First-principles data

At the r²SCAN+U level, Cu₂Sr₂TeO₆Br₂ (space group P2₁/c, monoclinic) shows a magnitude of e²qQ/h at the Br site of 36.0 MHz and a highest-frequency Br NQR line of 19.2 MHz.